First-principles data

When interstitial Mn at the Frank partial of interstitial type in Si (Fd-3m) (Burgers vector 1/3⟨111⟩, line along ⟨110⟩, fault plane (111), core structure: 5/7 ring, with every atom fourfold, one defect per 15.4 Å of line) is calculated with r²SCAN (remark: this method missed its lab check), the binding energy to the dislocation (positive if they attract, charge +1) is 0.68 eV and the binding energy to the dislocation (positive if they attract, charge 0) is 0.88 eV. When gaseous TiPh(OMe)3 (name: trimethoxo(phenyl)titanium) is calculated with ωB97M-V//ωB97X-D3(BJ), the Ti 3d share of the extra electron's orbital in the relaxed anion is 80 %, the C 2p share of the extra electron's orbital in the relaxed anion is 7 %, the O 2p share of the extra electron's orbital in the relaxed anion is 5 %, the share of the extra electron's orbital in the relaxed anion that lies outside the free atoms' occupied shells is 7 % and the root-mean-square radius of the extra electron's orbital in the relaxed anion is 1.4 Å. When a polar Pca2_1 Hf<sub>0.5</sub>Zr<sub>0.5</sub>O<sub>2</sub>(001) slab between the (110) faces of two tantalum electrodes shorted together (sharp-interface monodomain model, 8 cation planes, ordered alloy supercell, Ta (bcc, Im-3m) strained to the film's in-plane cell, cubic fluorite reference for P) is calculated with RPBE on r²SCAN+rVV10 geometries (remark: not checked against measurements), the out-of-plane electric field in the film (negative if it opposes the polarization) is 3.2 MV/cm. When Si-site Mg adjacent to Si-site Sc (Mg<sub>Si</sub>–Sc<sub>Si</sub>) in 4H-silicon carbide (P6<sub>3</sub>mc) (4H polytype, charge +1, spin 2, on the hexagonal site of Si and the quasi-cubic site of Si, about Cs symmetry, nucleus: Sc with 5 C at 2.09 to 2.87 Å, part of the defect, 2.16 Å from the atom with the most spin) is calculated with DD-PBE0 on HSE06 geometries (remark: the ground state is unsure), the net spin on the atom (in its Voronoi cell) is 0.134 electrons. When Al(CH<sub>3</sub>)F(ads) → Al(CH<sub>3</sub>)(ads) + F(ads) over Al(CH<sub>3</sub>)-precovered (6.9 per nm²) Al/Rh-terminated RhAl(110) (slab cell with a surface area of 1.01 nm²) is calculated with RPBE//rev-vdW-DF2 (remark: the surface itself rearranges; the layer rearranges into a higher form than its reference, and a lower one may exist; the saddle has no imaginary mode on a rigid slab), the reverse activation barrier from the separately adsorbed products is 1.21 eV. We ran r²SCAN on Si–vacancy pair on the Mo sublattice in tetragonal molybdenum disilicide (MoSi<sub>2</sub>) (I4/mmm) (remark: this method missed its lab check on diffusion in compounds; a lower path may exist; may not be converged with the cell's size) and found that its activation energy of diffusion, formation plus migration (in the basal plane, stoichiometric crystal at 300 °C) is 10.42 eV and its activation energy of diffusion, formation plus migration (along c, stoichiometric crystal at 300 °C) is 12.59 eV. We ran PBEsol on r²SCAN geometries on diffusion of interstitial Cr in cubic niobium carbide (NbC) (Fm-3m) (remark: not checked against measurements; the ideal crystal is unstable in this method) and found that its migration barrier (in all three dimensions) is 1.24 eV and its solution energy at the highest saddle (against bulk Cr) is 7.13 eV. We ran HSE on Ge-site Pb (Pb<sub>Ge</sub>) in cristobalite-like germanium diselenide (I-42d) (μ<sub>i</sub> = μ<sub>i</sub>(pure element) for every species) (remark: not checked against measurements) and found that its formation energy with Fermi level in mid gap is 0.92 eV, its most stable charge with Fermi level in mid gap is 0.00 e, its formation energy with Fermi level at valence band top (charge 0) is 0.92 eV and its formation energy with Fermi level at valence band top (charge -2) is 4.33 eV. We ran r²SCAN on Be on Ga's site at the Ga core of the Lomer edge dislocation in GaAs (F-43m) (Burgers vector 1/2⟨110⟩, line along ⟨110⟩, glide plane (001), core structure: 5/7 ring, one defect per 16.0 Å of line) (remark: this method missed its lab check in Si; may be much too strong, as the cell's other dislocations add to the shear; only the best place tried, as it's hardly bound or is repelled; the clean dislocation would itself be charged; includes the potential of a charged line, which depends on the cell; the crystal between the cell's cores is strongly sheared) and found that its binding energy to the dislocation (positive if they attract, charge -1) is -0.04 eV. We ran r²SCAN on a Zn atom (bonded to 4 O; 2.86 Å from the defect) at an O vacancy (charge 0; the missing O was bonded to 4 Zn; nearest metals Zn at 1.6 Å, Zn at 1.8 Å, Zn at 1.8 Å, Zn at 2.9 Å and Zn at 3.1 Å) in a-InGaZnO (In:Ga:Zn = 1:3:6) (remark: such values missed their lab check; a learned potential made the glass) and found that its quadrupole coupling C_Q of ⁶⁷Zn is 29.9 MHz and its field-gradient asymmetry η is 0.35. When antipolar o-Hf<sub>0.75</sub>Zr<sub>0.25</sub>O<sub>2</sub> (Pbca) with 12.5% Gd cation substitution compensated by 3.12% vacancies on the O sublattice (fully relaxed, single Hf<sub>21</sub>Zr<sub>7</sub>Gd<sub>4</sub>O<sub>62</sub> SQS) is calculated with GGA-PBEsol (remark: not checked against measurements; 4f levels left out), the computed band gap (counting any defect levels) is 3.80 eV. When an O atom (bonded to 3 Ga at 1.84 to 1.88 Å) (the higher in coupling of 2 such) in amorphous In-Ga oxide (In:Ga = 1:5) (defect-free, quenched sample 6) is calculated with HSE06 on r²SCAN geometries (remark: such values missed their lab check; a learned potential made the glass), the quadrupole coupling C_Q of ¹⁷O is 6.34 MHz. When the reaction Ta-N + NH3 → Ta-NH2 + H-N of one molecule with one Ta-N bond in Ta<sub>3</sub>N<sub>5</sub> in non-crystalline form (at the bond with the lowest-energy activated complex found) is calculated with r²SCAN+rVV10 (remark: barely checked against measurements; a learned potential made the glass; probably about 0.2 eV too low, to judge by coupled cluster on molecules; the search is unsure in glasses with a metal; the molecule may have easier ways to react; the attacked bond doesn't fully break; includes the molecule's move from another atom, where it may react more easily), the activation barrier (from the molecule's lowest state beside the bond) is 0.53 eV. We ran ωB97M-V//ωB97X-D3(BJ) on the homogeneous gas-phase protolytic reaction between Al(CH<sub>3</sub>)<sub>2</sub>Cl and HBr producing Al(CH<sub>3</sub>)<sub>2</sub>Br and HCl and found that its reaction enthalpy at 298 K is 1.4 kJ/mol, its Gibbs energy of reaction at 100 °C and 1 bar is 1.9 kJ/mol, its Gibbs energy of reaction at 200 °C and 1 bar is 2.1 kJ/mol, its Gibbs energy of reaction at 300 °C and 1 bar is 2.3 kJ/mol and its Gibbs energy of reaction at 400 °C and 1 bar is 2.4 kJ/mol. We ran r²SCAN+rVV10 on the band of the bend of SiH bonded to Cl and two Rh (the lower in wavenumber of 2 such; one mode per cell) at the reacting site before the step SiH2Cl* → SiH2* + Cl* (earlier: SiH2Cl2 dissociates at its bond to Cl) on bare Rh(111) (1.0 nm² cell) (remark: such values missed their lab check in r2SCAN+rVV10) and found that its harmonic wavenumber is 604 cm-1 and its harmonic wavenumber with D in place of H is 449 cm-1. When hydrogen interstitial (H_i) in a-In-Ga-Mg-O with In:Ga:Mg = 1:1:1 (q = +1, O–H group with O–Ga = 1.96 Å, O–In = 2.14, 2.28 Å, H···O = 1.57 Å to the next O) is calculated with r²SCAN (remark: a learned potential made the glass; this method's wavenumbers just missed their lab check), the harmonic O-H stretch wavenumber is 2892 cm-1, the O-H bond length is 1.005 Å and the Bader charge of H is 0.62 e. We ran r²SCAN on (V_O + H) near the interface of amorphous SiO<sub>2</sub> with overlying orthorhombic HfO<sub>2</sub>(100) (in o-HfO<sub>2</sub>, 0.7 Å away from interface 1) (remark: one site in one model; a metastable level in HSE06; the same calculation in HSE06 missed its lab check) and found that its transition level above valence band of orthorhombic HfO2 (+1/0) is 4.78 eV and its transition level above valence band of orthorhombic HfO2 (0/-1) is 4.69 eV. When a single Br atom on free-standing monolayer 1H-MoS<sub>2</sub> with O substituting one S in the top layer is calculated with r²SCAN+rVV10 (remark: barely checked against measurements), the binding energy (at its deepest site, against the free atom, positive if bound) is 0.71 eV, the energy relative to ½ Br2 (at its deepest site) is 0.44 eV and the energy relative to an adatom on the pristine sheet (at its deepest site) is 0.00 eV. We ran r²SCAN on an ordered alloy formed by replacing 1 out of every 16 Mo atoms with V in molybdenum (Mo) (Im-3m) (neutral Mo<sub>15</sub>V supercell, space group Pm-3m, uniaxial tension along [100], transverse stresses relaxed) and found that its volume change (at 15% tensile strain) is 5.6 % and its volume change (at 17.5% tensile strain) is 5.9 %. We ran HSE on Ge-site Al adjacent to Ge-site Al (Al<sub>Ge</sub>–Al<sub>Ge</sub>) in argutite (germanium dioxide) (charge -1, spin 1/2, about Cs symmetry, nucleus: Ge with 6 O at 1.84 to 1.97 Å, 1.97 Å from the atom with the most spin) and found that its quadrupole coupling eQVzz/h of ⁷³Ge is 22.6 MHz, its field-gradient asymmetry η is 0.07, its net spin on the atom (in its Voronoi cell) is -0.008 electrons, its net s spin on the atom (in its PAW sphere) is -0.003 electrons, its net p spin on the atom (in its PAW sphere) is -0.007 electrons and its net d spin on the atom (in its PAW sphere) is -0.002 electrons. We ran LAK on r²SCAN geometries on a Zn atom (neighbours O at 1.89, 1.90 and 1.91 Å; nearest metal Ga at 3.16 Å; 2.19 Å from the defect) at an O vacancy (charge +2; the missing O was bonded to 2 In and 2 Zn; nearest metals Zn at 2.2 Å, Zn at 2.2 Å, Ga at 2.7 Å, In at 2.8 Å and In at 2.9 Å) in a-InGaZnO (In:Ga:Zn = 1:1:4) (remark: such values missed their lab check; a learned potential made the glass) and found that its quadrupole coupling C_Q of ⁶⁷Zn is 52.6 MHz and its field-gradient asymmetry η is 0.25. We ran r²SCAN with half a core hole on an O atom (of a hydroxyl; neighbours Zn at 1.96 Å (which has 4 O), Zn at 2.00 Å (5 O), In at 2.29 Å (6 O); H at 1.020 Å; 1.02 Å from the defect) at interstitial H (charge +1; as a hydroxyl; nearest metals Zn at 2.4 Å, Zn at 2.4 Å, Zn at 2.5 Å, In at 2.7 Å and Zn at 2.8 Å) in a-InGaZnO (In:Ga:Zn = 1:1:2) (smeared by 1 eV, energy axis anchored to the peak position measured for ZnO) (remark: not checked against measurements; a learned potential made the glass; includes a lasting rearrangement of the glass) and found that its peak cross-section of the O K-edge absorption (1st of 2 peaks) is 0.67 Mb and its peak cross-section of the O K-edge absorption (2nd of 2 peaks) is 1.38 Mb. When the product complex for the gas-phase silylation reaction MoCl<sub>4</sub> + Si<sub>2</sub>Cl<sub>6</sub> → Mo(SiCl<sub>3</sub>)Cl<sub>3</sub> + SiCl<sub>4</sub> (spin triplet) is calculated with ωB97X-D3(BJ), the Si-Cl distance (bond that the reaction forms) is 2.02 Å and the Si-Cl Mayer bond order (bond that the reaction forms) is 1.22. We ran r²SCAN+rVV10//rev-vdW-DF2 on the reaction Cu(hfac)(vtms)* → Cu(CF3C(O)CC(CF3)O)(vtms)* + H* on Al-terminated θ-CuAl2(001) precovered with 21.9 Cu per nm² (1.83 nm² cell, hfac: hexafluoroacetylacetonate, vtms: vinyltrimethylsilane, SiC5H12) (remark: the same calculation in rev-vdW-DF2 missed its lab check on clean surfaces' barriers; the surface itself rearranges; counts from the reactant's rearranged layer; the top may be too high, as its layer is in a higher form than the reactant's; the layer is metastable) and found that its energy of the transition state relative to the gas-phase reactant is -1.15 eV.